Computed values

According to r2SCAN, MoTiN [#5] has a density of states within about 0.4 eV of the Fermi level of 0.602 states/eV per atom.
According to PBE, VTiO$_4$ [#113] (+1% (001) biaxial strain) has a density of states within about 0.4 eV of the Fermi level of 0.390 states/eV per atom, a spin polarisation near the Fermi level of 93.07 %, a largest spin moment on one atom of 0.938 μB, an energy relative to the unstrained cell of 2.308 meV/atom and a mean in-plane stress, positive in tension of 3.478 GPa.